* cubic Cd$_{3}$GeN [Pm-3m]: PBEsol lowest Γ-point phonon frequency excluding acoustic modes (imaginary reported as negative) -35.45 cm^-1
* tetragonal MoAlC [P4/nmm]: PET-MAD-S 1.6 (machine-learned potential) lowest Γ-point phonon frequency excluding acoustic modes (imaginary reported as negative) 88.96 cm^-1
* tetragonal YHfAl [P4/nmm]: MACE-MPA-0 (machine-learned potential) lowest Γ-point phonon frequency excluding acoustic modes (imaginary reported as negative) 69.33 cm^-1
* rhombohedral MgTl$_{2}$Te$_{4}$ [R-3m]: rVV10 lowest Γ-point phonon frequency excluding acoustic modes (imaginary reported as negative) 13.65 cm^-1
* rhombohedral Y$_{3}$InS$_{6}$ [R3]: PBEsol lowest Γ-point phonon frequency excluding acoustic modes (imaginary reported as negative) 76.55 cm^-1, average high-frequency dielectric constant 7.085, mean long-wavelength refractive index 2.662, double refraction (n$_{e}$ − n$_{o}$) -0.023
* tetragonal ZrCoAl$_{5}$ [P4/mmm]: MACE-MPA-0 (machine-learned potential) lowest Γ-point phonon frequency excluding acoustic modes (imaginary reported as negative) 164.4 cm^-1
* orthorhombic Ga$_{5}$Al$_{3}$Sb$_{4}$As$_{4}$ [Amm2], +1.5% uniaxial strain along [100]: PBEsol lowest Γ-point phonon frequency excluding acoustic modes (imaginary reported as negative) 47.90 cm^-1
* tetragonal Ag$_{5}$Al [P4/mmm]: EAM (force field) lowest Γ-point phonon frequency excluding acoustic modes (imaginary reported as negative) 51.52 cm^-1
* orthorhombic Y$_{2}$RuNiZn [Imm2], +2% biaxial strain in the (001) plane: r²SCAN lowest Γ-point phonon frequency excluding acoustic modes (imaginary reported as negative) 82.40 cm^-1
* tetragonal HfZrZnIn [I4/mmm], at 5 GPa: PET-MAD-S 1.6 (machine-learned potential) lowest Γ-point phonon frequency excluding acoustic modes (imaginary reported as negative) 94.77 cm^-1
* tetragonal AgHg$_{2}$BSe$_{4}$ [I-4], +1.6% biaxial strain in the (001) plane: PBEsol lowest Γ-point phonon frequency excluding acoustic modes (imaginary reported as negative) 16.52 cm^-1
* rhombohedral K$_{3}$AuC$_{4}$N$_{4}$ [R3c]: r²SCAN lowest Γ-point phonon frequency excluding acoustic modes (imaginary reported as negative) 33.18 cm^-1, average high-frequency dielectric constant 2.562, mean long-wavelength refractive index 1.601, double refraction (n$_{e}$ − n$_{o}$) -0.021